Fe2Ga9 (space group P21/c)
functional: DFT (r2SCAN)
shear modulus: 48.1 GPa
Young's modulus: 120 GPa
Poisson ratio: 0.25
density: 7.09 g/cm³
hydrostatic bulk modulus: 76.6 GPa
universal anisotropy index: 1.2